Computed values

amorphous In-Ga-Zn oxide (In:Ga:Zn = 2:1:1), O atom (bonded to 2 In and 2 Zn; 3.47 Å from the defect) at an O vacancy holding two H (charge 0; as two H on metals; the missing O was bonded to 3 In; nearest metals In at 1.9 Å, In at 2.1 Å, In at 2.3 Å, In at 3.1 Å and Ga at 3.4 Å) by LAK on r2SCAN geometries (remark: such values missed their lab check; a learned potential made the glass) => NQCC C_Q for ¹⁷O -0.71 MHz
orthorhombic Hf0.5Zr0.5O2(100) film on an amorphous SiO2 substrate, Si atom (bonded to 4 O at 1.56 to 1.87 Å; 1.6 Å from the defect's centre; 4.6 Å into the amorphous SiO2 from the interface) at an O vacancy (charge +2; 5.7 Å into the amorphous SiO2 from the interface) in a stack by HSE06 ΔSCF (remark: atoms' shifts narrowly missed their lab check; one small model of the interface; the alloy is an ordered stand-in; includes a wider rearrangement of the stack; the frozen core made Si's shifts 12% too large in test molecules) => defect-induced shift in the Si 2p binding energy of the same atom 1.94 eV
4H-silicon carbide, substitutional aluminum impurity at the silicon site neighboring interstitial fluorine (Al(Si)–F(i)), in its lowest form at each charge by DFT-r2SCAN (remark: not checked against measurements) => Ω_rel at q = 0 12.8 Å³, strain derivative of the formation energy in charge state 0 under tensile biaxial strain in the (001) plane -186 meV/%, lowest slope of formation energy vs. tensile strain among defect orientations, uniaxial stress along [100], charge 0 -76 meV/%, rate of change of the formation energy with uniaxial-stress tensile strain along [100], q = 0, highest value over orientations -71 meV/%
gas-phase ligand exchange SnCl2 + Si(CH3)3(N(CH3)2) → Sn(N(CH3)2)Cl + SiCl(CH3)3 by CCSD(T)//ωB97X-D3(BJ) (remark: not checked against measurements) => 298 K reaction enthalpy 8.0 kJ/mol
ZrSiO4 (I41/amd), W on Si's site by DD-RSH-CAM => zero-phonon line (ZPL) for hole capture at q = +1 4.29 eV, structural relaxation energy after a defect of charge +1 captures a hole 1.41 eV, average phonon energy for hole capture in charge state +1 83 meV, lower limit of the Huang-Rhys parameter for hole capture at q = +1 17.0, classical hole capture barrier from the configuration coordinate diagram (initial charge +1) 1.47 eV, luminescence band maximum for radiative capture of a hole by the defect with charge +1 2.88 eV
hydroxylated α-Al2O3(0001), with 15.3 bridging OH per nm², band of the wag of CH2 bonded to C and Si (mixed with the rock of CH3 bonded to C; twist of CH2 bonded to C and Si; 2 modes per cell) at the reacting site after the step O-H* + Si(nPr)Cl3 → O-Si(nPr)Cl2* + HCl, 1.4 nm² cell by DFT-PBEsol (remark: such values missed their lab check in r2SCAN+rVV10; the product may have lower forms) => intensity-weighted band centre (harmonic) 1163 cm-1
polar orthorhombic (Pca21) ZrO2 with In on 6.25% of the cation sites and compensating vacancies on 1.56% of the O sites, clamped to the polar phase's (001) plane at 0% biaxial strain, in its own lowest orientation, one quasi-random Zr30In2O63 cell by DFT-r2SCAN (remark: not checked against measurements) => shortest pseudocubic lattice parameter 5.080 Å, intermediate pseudocubic lattice constant 5.114 Å, largest of the three pseudocubic cell lengths 5.285 Å
diamond cubic silicon (Fd-3m), platinum at a substitutional site neighboring antimony at a substitutional site (Pt(Si)–Sb(Si)), in its lowest form at each charge by DD-r2SCAN => relaxation volume of the defect with charge +1, electron chemical potential at the VBM 10.1 Å³, relaxation volume ΔV_rel of the +1 charge state, Fermi energy at the conduction band edge 7.4 Å³, strain derivative of the defect formation energy, dE_f/dε, for biaxial tension in the (001) plane, q = +1, EF at the VBM -79 meV/%, strain derivative of the defect formation energy for uniaxial stress along [110] (tensile strain positive), charge state +1, EF at the VBM, minimum over defect orientations -98 meV/%, upper limit over orientations of the formation energy vs. tensile strain slope, uniaxial stress along [110], charge +1, Fermi energy at the valence band edge 24 meV/%